Calculated properties

the reaction BH3* → BH2* + H* on Mo(110) precovered with 2.3 (Cp) per nm², 1.75 nm² cell by harmonic transition-state theory on rev-vdW-DF2 (remark: this method missed its lab check on clean surfaces' barriers; the barrier may be too high, as the path starts above the reactants' lowest state; any barrier to entering the layer is left out) => log10 of the reaction probability per collision from the gas (300 °C, if the layer doesn't block it) 0.0
reaction Rh(MeCp)(chd)* → Rh(chd)* + (MeCp)* on Rh(111) precovered with 7.6 CO per nm², 1.57 nm² cell, chd: 1,3-cyclohexadiene by harmonic transition-state theory on optB88-vdW//rev-vdW-DF2 (remark: the same calculation in rev-vdW-DF2 missed its lab check on clean surfaces' barriers; any barrier to entering the layer is left out; the saddle is mainly another motion than the bond's breaking; may be too fast, as any rise to the separated fragments isn't counted) => log10 of the reaction probability per collision from the gas (300 °C, if the layer doesn't block it) 0.0
the reaction IrCp(CO)2* → Ir(CO)2* + (Cp)* on Ir(111) precovered with 1.2 (Cp) per nm², 1.61 nm² cell by harmonic transition-state theory on rev-vdW-DF2 (remark: this method missed its lab check on clean surfaces' barriers; may be too fast, as any rise to the separated fragments isn't counted) => log10 of the reaction probability per collision from the gas (300 °C, if the layer doesn't block it) 0.0
HCOOH* → CHOH* + O* on Ru(0001) precovered with 1.3 hfac nm⁻², 1.59 nm² cell, hfac: hexafluoroacetylacetonate by harmonic transition-state theory on r²SCAN+rVV10//rev-vdW-DF2 (remark: the same calculation in rev-vdW-DF2 missed its lab check on clean surfaces' barriers; any barrier to entering the layer is left out) => log10 of the reaction probability per collision from the gas (300 °C, if the layer doesn't block it) -2.5